{"compound": "bare (110)-oriented W", "system": "band of the in-plane vibration of H bonded to three W (the lower in wavenumber of 2 such; 2 modes per cell) at the reacting site after the step H2 → H* + H* (H2 dissociates at a bond to H), slab model with a cell area of 1.1 nm²", "method": "r2SCAN+rVV10", "remark": "such values missed their lab check in r2SCAN+rVV10; the product may have lower forms", "harmonic wavenumber (intensity-weighted mean) [cm-1]": 790, "harmonic wavenumber with D in place of H [cm-1]": 559}